DFT results

## wurtzite AlN [P63mc], Sc on Al's site next to Zr on Al's site, charge -1, spin 1, about Cs symmetry, nucleus: Al with 4 N at 1.80 to 1.91 Å, 3.2 Å from the atom with the most spin, mean of 2 alike
DD-PBE0 on HSE06 geometries results
aluminum-27 nuclear quadrupole coupling eQV_zz/h: -4.50 MHz
net spin within the atom's Voronoi cell: 0.013 electrons